Compound & System & Method & Remark & Nuclear quadrupole coupling constant C_Q of ¹⁷O [MHz] \\
\hline
low-density amorphous InGaZnO$_{4}$ (5.24 g/cm³) & O atom (bonded to 2 Ga and 1 Zn; 1.83 Å from the defect) at interstitial H (charge +1; as a hydroxyl; nearest metals In at 2.6 Å, Zn at 2.6 Å, Ga at 2.7 Å, In at 2.8 Å and Zn at 2.8 Å) & HSE06 on r2SCAN geometries & such values missed their lab check; a learned potential made the glass & 3.59 \\